Q: What does ωB97M-V/SMD//B3LYP-D4 give for the first transition state in the aqueous cleavage of the Si-O bond of Si(OH)F2-OH by H2PO4⁻ (3 further explicit waters, etchant at 1 mol/L, associative path; at this point: Si-O forms)?
A: The WBI of the Si–O bond to the leaving group is 0.75, the IAO charge on the central Si atom is 2.00 e, the partial charge on the leaving oxygen from intrinsic atomic orbital analysis is -0.91 e and the forming-bond Si–O Wiberg index is 0.22.

Task: estimate the ωB97M-V/SMD//B3LYP-D4 result for the third intermediate in the aqueous cleavage of the Si-O bond of Si(OH)F2-OSi(OH)3 (a cluster model of SiO2) by two HF (3 further explicit waters, etchant at 1 mol/L, its parts already together, associative path; at this point: adduct).
Answer: WBI of the Si–O bond to the leaving group 0.57, IAO charge on the central Si atom 1.99 e and partial charge on the leaving oxygen from intrinsic atomic orbital analysis -1.04 e

Task: estimate the ωB97M-V/SMD//B3LYP-D4 result for the second transition state in the aqueous cleavage of the Si-O bond of Si(CH3)(OH)2-OSi(OH)3 (a cluster model of a low-k organosilicate) by OH⁻ with N(CH3)4⁺ (3 further explicit waters, etchant at 1 mol/L, its parts already together, associative path; at this point: Si-O breaks).
Answer: WBI of the Si–O bond to the leaving group 0.20, IAO charge on the central Si atom 1.80 e and partial charge on the leaving oxygen from intrinsic atomic orbital analysis -1.05 e

Task: estimate the ωB97M-V/SMD//B3LYP-D4 result for the second transition state in the aqueous cleavage of the Si-O bond of Si(OSiH3)(OH)2-OSiH3 (a cluster model of SiO2) by H3PO4 (no further explicit waters, etchant at 1 mol/L, associative path; at this point: Si-O breaks).
Answer: WBI of the Si–O bond to the leaving group 0.21, IAO charge on the central Si atom 1.91 e and partial charge on the leaving oxygen from intrinsic atomic orbital analysis -0.84 e

Task: estimate the ωB97M-V/SMD//B3LYP-D4 result for IM3 in the aqueous-phase reaction of HF2⁻ with the Si-O bond of SiF3-OSi(OH)3 (SiO2 cluster model) (2 further explicit waters, etchant at 1 mol/L, associative path; at this point: adduct).
Answer: WBI of the Si–O bond to the leaving group 0.36, IAO charge on the central Si atom 2.01 e and partial charge on the leaving oxygen from intrinsic atomic orbital analysis -0.86 e

Task: estimate the ωB97M-V/SMD//B3LYP-D4 result for the second transition state in the aqueous cleavage of the Si-O bond of Si(OH)3-OGe(OH)3 (a cluster model of SiGe's oxide) by HF2⁻ with NH4⁺ (3 further explicit waters, etchant at 1 mol/L, its parts already together, associative path; at this point: H transfer).
Answer: WBI of the Si–O bond to the leaving group 0.44, IAO charge on the central Si atom 1.92 e and partial charge on the leaving oxygen from intrinsic atomic orbital analysis -0.87 e

Q: What does ωB97M-V/SMD//B3LYP-D4 give for the second transition state in the aqueous cleavage of the Si-O bond of Si(OH)3-OB(OH)2 (a cluster model of borosilicate glass) by two HF (3 further explicit waters, etchant at 1 mol/L, its parts already together, associative path; at this point: H transfer)?
A: The WBI of the Si–O bond to the leaving group is 0.42, the IAO charge on the central Si atom is 1.93 e and the partial charge on the leaving oxygen from intrinsic atomic orbital analysis is -0.78 e.

Q: What does ωB97M-V/SMD//B3LYP-D4 give for the second intermediate in the aqueous cleavage of the Si-O bond of Si(OH)F2-OSi(OH)3 (a cluster model of SiO2) by F⁻ with NH4⁺ (3 further explicit waters, etchant at 1 mol/L, its parts already together, associative path; at this point: adduct)?
A: The WBI of the Si–O bond to the leaving group is 0.57, the IAO charge on the central Si atom is 1.93 e and the partial charge on the leaving oxygen from intrinsic atomic orbital analysis is -1.04 e.

Task: estimate the ωB97M-V/SMD//B3LYP-D4 result for TS3 (aq.) of Si-O bond hydrolysis in cluster Si(OSiH3)F2-OSiH3 modelling SiO2 by neutral water (6 further explicit waters, in pure water, associative path; at this point: Si-O breaks and H transfer).
Answer: WBI of the Si–O bond to the leaving group 0.22, IAO charge on the central Si atom 2.00 e and partial charge on the leaving oxygen from intrinsic atomic orbital analysis -0.88 e

Q: What does ωB97M-V/SMD//B3LYP-D4 give for the first intermediate in the aqueous cleavage of the Si-O bond of SiF-O at a corner of the prism Si6O9, on the edge between its two triangles, whose other corners bear H (a cluster model of SiO2) by HF2⁻ (3 further explicit waters, etchant at 1 mol/L, associative path; at this point: adduct)?
A: The WBI of the Si–O bond to the leaving group is 0.64, the IAO charge on the central Si atom is 1.96 e and the partial charge on the leaving oxygen from intrinsic atomic orbital analysis is -1.01 e.

Task: estimate the ωB97M-V/SMD//B3LYP-D4 result for the first intermediate in the aqueous cleavage of the Si-O bond of SiF3-OGa(OH)2(H2O) (a cluster model of a silicate of Ga) by water (3 further explicit waters, in pure water, associative path; at this point: adduct).
Answer: WBI of the Si–O bond to the leaving group 0.77, IAO charge on the central Si atom 1.98 e and partial charge on the leaving oxygen from intrinsic atomic orbital analysis -1.03 e

Q: What does ωB97M-V/SMD//B3LYP-D4 give for the third transition structure of acid hydrolysis by H3O⁺ of the Si-O bond of SiF3-OSi(OH)3 (SiO2 cluster model) in water (2 further explicit waters, etchant at 1 mol/L, associative path; at this point: H transfer)?
A: The WBI of the Si–O bond to the leaving group is 0.47, the IAO charge on the central Si atom is 1.99 e and the partial charge on the leaving oxygen from intrinsic atomic orbital analysis is -0.91 e.

Task: estimate the ωB97M-V/SMD//B3LYP-D4 result for the second intermediate in the aqueous cleavage of the Si-O bond of Si(CH3)(OH)2-OSi(OH)3 (a cluster model of a low-k organosilicate) by HF2⁻ with NH4⁺ (3 further explicit waters, etchant at 1 mol/L, its parts already together, associative path; at this point: adduct).
Answer: WBI of the Si–O bond to the leaving group 0.54, IAO charge on the central Si atom 1.83 e, partial charge on the leaving oxygen from intrinsic atomic orbital analysis -1.04 e and Wiberg bond order (WBO) of the new silicon–fluorine bond 0.46

Q: What does ωB97M-V/SMD//B3LYP-D4 give for the second intermediate formed when the Si–O bond of the SiO2 cluster model Si(OH)F2–OSiH3 is cleaved by acid hydrolysis with H3O⁺ in water (1 further explicit water, etchant at 1 mol/L, associative path; at this point: adduct)?
A: The WBI of the Si–O bond to the leaving group is 0.41, the IAO charge on the central Si atom is 2.03 e and the partial charge on the leaving oxygen from intrinsic atomic orbital analysis is -0.80 e.

Q: What does ωB97M-V/SMD//B3LYP-D4 give for the intermediate along the H3O⁺-driven acid-hydrolysis pathway for cleaving the Si-O linkage of Si(OSiH3)(OH)2-OH (cluster model for SiO2) in aqueous medium (3 further explicit waters, etchant at 1 mol/L, associative path; at this point: adduct)?
A: The WBI of the Si–O bond to the leaving group is 0.46, the IAO charge on the central Si atom is 1.90 e and the partial charge on the leaving oxygen from intrinsic atomic orbital analysis is -0.71 e.

Task: estimate the ωB97M-V/SMD//B3LYP-D4 result for the fourth transition state (TS4) of HF attack on the Si-O bond of the SiO2 model cluster Si(OH)3-OSi(OH)3 in water (1 further explicit water, etchant at 1 mol/L, associative path; at this point: Si-O breaks).
Answer: WBI of the Si–O bond to the leaving group 0.21, IAO charge on the central Si atom 1.96 e and partial charge on the leaving oxygen from intrinsic atomic orbital analysis -0.88 e